Q: What does transition-state theory on rev-vdW-DF2//r2SCAN+rVV10 (no better than guessing on published processes) give for the initial uptake of MoOCl4 with no inhibitor on H-terminated Si(110), one H per uppermost Si atom, vs. non-crystalline SiO2 with 4.1 OH per nm² (precursor at 10 Pa) (remark: this method missed its lab check on sticking probabilities; first steps on ideal surfaces, not a film's selectivity; one patch of a glass that a learned potential made; the limits are for a further step that takes 1 s or no time; the slab has a lower form; this approach missed its lab check on selectivity; uptake on H-terminated Si(110) may be too low)?
A: The log10(r_H:Si(110) / r_SiO2), lower limit, at 250 °C is -8.8, the log10(r_H:Si(110) / r_SiO2), lower limit, at 400 °C is -6.1, the log10(r_H:Si(110) / r_SiO2), lower limit, at 550 °C is -4.4, the upper estimate of the decadic logarithm of the uptake-rate ratio of H-terminated Si(110) to SiO2 at 250 °C is -5.4, the upper estimate of the decadic logarithm of the uptake-rate ratio of H-terminated Si(110) to SiO2 at 400 °C is -3.5 and the upper estimate of the decadic logarithm of the uptake-rate ratio of H-terminated Si(110) to SiO2 at 550 °C is -2.2.

Task: estimate the transition-state theory on rev-vdW-DF2//r2SCAN+rVV10 result for the reaction C2H5O* + H2 → EtOH + H* at a full inhibitor layer of ethanol (bound by EtOH + OH* → C2H5O* + H2O; 4.7 per nm²) on a-Ta2O5 with an OH site density of 4.7 sites/nm² (1.27 nm² cell, gas at 10 Pa) (remark: r2SCAN+rVV10 missed its lab check on layers' densities and losses; one patch of a glass that a learned potential made; the slab has a lower form; with estimated vibrations).
Answer: Arrhenius activation energy for product desorption into the gas phase at 250 °C 0.62 eV and common logarithm of k_des in s⁻¹ for the volatile product at 250 °C 11.8